First-principles data

| crystal | space group | case | method | remark | result |
|---|---|---|---|---|---|
| vanadium titanium oxide (V2Ti2O7) | Fd-3m, no. 227 | on the lattice of Al2Ti2O7 | HSE06 | - | magnetic moment 0.36 μB/atom |
| copper lead sulfide (CuPbS3) | P21/m, no. 11 | - | r2SCAN+rVV10 | - | theoretical energy band gap 0.00 eV |
| intermetallic MnNi7 | Im-3m, no. 229 | - | HSE06 | - | theoretical energy band gap 0.00 eV |
| gallium scandium nitride (Ga5ScN6) | Pmm2, no. 25 | - | PBEsol | - | vt (polycrystal) 3.836 km/s; Debye temperature (elastic) 559.8 K |
| intermetallic WCuRu3 | Cm, no. 8 | - | r²SCAN | - | crystal density 13.31 g/cc; average nearest-neighbour interatomic distance 2.615 angstrom; unit-cell edge length a 8.399 angstrom; b-axis lattice constant 3.794 angstrom; lattice parameter c 5.988 angstrom; β angle of the conventional unit cell 134.0 ° |
| CsGaCl3 | Fm-3m | - | r²SCAN | - | average electron effective mass 0.36 m_e |
| lead zinc telluride (PbZn5Te6) | P3m1, no. 156 | - | LDA | doubtful: it includes the strain energy of another functional's geometry | E_f -0.19 eV/atom |
| nickel cadmium phosphide (Ni5CdP) | P4/mmm, no. 123 | - | SevenNet-l3i5 (machine-learned potential) | - | c44 48.53 GPa; Hill-averaged Poisson ratio 0.359; speed of sound (longitudinal, polycrystalline) 5.272 km/s; vt (polycrystal) 2.469 km/s; Debye temperature (elastic) 356.6 K |
| BaMnOsO6 | P312 | -4.5% biaxial strain in the (0001) plane, other dimensions held | PBEsol+U | - | magnetic moment 0.56 μB/atom |
| intermetallic PtCu5Co4 | P3m1, no. 156 | - | HSE06 | doubtful: it includes the strain energy of another functional's geometry | E_f 0.02 eV/atom |
| MgAl2GeN4 | I-42m, no. 121 | - | r²SCAN | doubtful | orientationally averaged effective hole mass (harmonic average) 0.739 m_e |
| intermetallic Co2NiPd3 | P3m1, no. 156 | - | EAM (force field) | - | bulk modulus 171 GPa |
| rubidium nickel oxide (Rb3NiO2) | P42/mnm, no. 136 | - | r2SCAN-L | - | largest atomic spin magnetic moment 0.789 μB |
| La3Ni2O6 | I4/mmm | - | HSE06 | - | theoretical energy band gap 0.00 eV |
| Mg2CdHgTe4 | I-4 | - | PBEsol | - | cell volume per atom 33.9 Å³ per atom |
| BaRhSeO6 | P312 | - | MACE-MPA-0 (machine-learned potential) | - | cell volume per atom 14.9 Å³ per atom |
| Al4B3N3As4 | R3m, no. 160 | - | vdW-DF-C09 | - | electronic density of states near the Fermi level (within about 0.4 eV) 0.200 states/eV per atom |
| scandium lead germanide (Sc2Pb3Ge) | Pm, no. 6 | - | rev-vdW-DF2 | doubtful: it includes the strain energy of another functional's geometry | E_f -0.28 eV/atom |
| Cu3CS4 | I-42m, no. 121 | +0.5% uniaxial strain along [001] | r²SCAN | - | unit-cell edge length a 5.016 angstrom; lattice parameter c 9.764 angstrom; crystal density 4.473 g/cc; average nearest-neighbour interatomic distance 2.013 angstrom; shortest S–neighbor distance in the first coordination shell 1.861 angstrom; maximum first-shell bond length around sulfur 1.861 angstrom |
| LiLa2NbO6 | P21/c | - | SevenNet-0 (machine-learned potential) | - | E_f -3.06 eV/atom |
| tantalum tungsten tin sulfide (TaWSn2S8) | P3m1, no. 156 | - | r2SCAN+D3(BJ) | - | electronic density of states near the Fermi level (within about 0.4 eV) 0.208 states/eV per atom |
| Lu3Cu3SeS5 | P31m, no. 157 | - | r²SCAN | - | cell volume per atom 19.9 Å³ per atom |
| barium hafnium titanium oxide (Ba4Hf3TiO12) | Amm2, no. 38 | - | r²SCAN | - | cell volume per atom 14.1 Å³ per atom |
| intermetallic MnCo4Ga3 | Pmmm, no. 47 | +2.4% biaxial strain in the (100) plane | PBEsol | doubtful | strain energy Es 8.064 meV per atom |